Computed values

Compound	Symmetry	Functional	Volume [Å³/atom]
rhombohedral CaMgSc2Zn4	No. 166	SevenNet-0 (machine-learned potential)	19.9